According to DFT-r2SCAN, In3Al3PSb5 (Pmm2) has a computed band gap Eg of 0.00 eV.

At the PBEsol+DMFT level, Mn2Co3Al (Cmmm) (uniaxially strained by +1% along [001]) shows a computed band gap Eg of 0.00 eV.

According to HSE12, inverse Heusler Mn2CoAl (F-43m) (remark: doubtful) has a computed band gap Eg of 0.00 eV.

At the DFT-HSE06 level, NiPtAl12 (P-1) shows a computed band gap Eg of 0.00 eV.

According to LDA (VWN), BaCa2NP (P4/mmm) has a computed band gap Eg of 0.00 eV.

At the DFT-HSE06 level, Sr4In3AuN4 (I4mm) (under biaxial strain of +1.5% in the (001) plane, other dimensions fixed) shows a computed band gap Eg of 0.00 eV.

According to HSE06+D3, C10H10O2S2 (C2/c) has a computed band gap Eg of 4.71 eV.

According to DFT-HSE06, In4N2AsSb (Pmm2) has a computed band gap Eg of 0.00 eV.